Computed values

* Sr2RhO2S2 [Imm2], +1.5% uniaxial strain along [001]: PBE longest distance from S to its first shell of neighbours 2.651 Å, mean transverse strain -0.346 %
* NbMoS4 [R3m]: GFN1-xTB (tight binding) volume 16.8 Å³/atom
* ordered HfGe0.5Si0.5O4 [I-4]: AM05 calculated band gap 4.38 eV
* SnBiSbTe4, freestanding sheet, +3% biaxial strain in its plane: r2SCAN (remark: doubtful) ionization potential 5.39 eV
* Hf3Nb2N5 [R-3m], at 12 GPa: r2SCAN density of states within about 0.2 eV of the Fermi level 0.320 states/eV per atom
* HfGe3O8 [Cmmm]: r2SCAN electron effective mass 0.31 m_e
* ordered W0.5Mo0.5N [P6_3/mmc]: PET-OMat-S (machine-learned potential) formation energy -0.44 eV/atom
* ordered Ti0.5Hf0.5Se2 [Imma]: PBE lowest optical phonon at the zone centre (negative if imaginary) -81.43 cm⁻¹
* SeSnO4 [Cmmm]: PET-OMAD-S (machine-learned potential) volume 11.9 Å³/atom
* ordered Cd0.8Hg0.2Te [I-4]: r2SCAN+rVV10 volume 34.6 Å³/atom
* LiIn5Te8 [C2]: PET-OMat-S+D3(BJ) (machine-learned potential) (remark: without LO-TO splitting) highest zone-center phonon 358 cm-1
* TaVN2 [Imm2]: PBE formation energy -1.16 eV/atom